| compound | space group | method | result |
|---|---|---|---|
| Ca$_{3}$AuRuO$_{6}$ | R-3c | r2SCAN | largest local moment 1.49 μB; saturation magnetization 0.00 T; energetic preference for ferromagnetism over the lowest-lying alternative ordering -23.3 meV per magnetic atom |
| RbFe$_{2}$F$_{6}$ | Fd-3m | r2SCAN+rVV10 | largest local moment 3.75 μB; saturation magnetization 0.00 T; unsigned degree of spin polarisation at E$_{F}$ 0.0 % |
| La$_{2}$CrOI$_{6}$ | P2$_{1}$/m | r2SCAN+U | largest local moment 3.77 μB; saturation magnetization 0.00 T; energetic preference for ferromagnetism over the lowest-lying alternative ordering -3 meV per magnetic atom |
| HfCoSn | P-62m | r2SCAN | largest local moment 1.24 μB; saturation magnetization 0.00 T; unsigned degree of spin polarisation at E$_{F}$ 0.0 %; energetic preference for ferromagnetism over the lowest-lying alternative ordering -73 meV per magnetic atom |